DFT results

Task: estimate the r²SCAN+U result for a (010)-oriented LuMoO$_4$ surface in C2/c (top layer 2 O, then Lu, from the bulk band edges).
Answer: electron affinity χ 4.90 eV

Task: estimate the hybrid DFT (HSE06) result for the (101) surface of Al2TeSe4 in I4/m (ending in Se over Al, Se and Te, from the bulk band edges).
Answer: electron affinity χ 4.01 eV

Task: estimate the hybrid DFT (HSE06) result for a (101)-oriented CuMgZnF$_6$ surface in P4$_2$nm (top layer F, then Cu, F and F, from the bulk band edges).
Answer: electron affinity χ 3.94 eV

Q: What does r²SCAN+rVV10 give for the (10-11) surface of AgCSO3F3 in R-3 (ending in F over O (out of AgO), F, C (out of CF), S, O, F (out of CF), O, Ag (out of AgO) and F, from the bulk band edges)?
A: The electron affinity χ is 4.99 eV.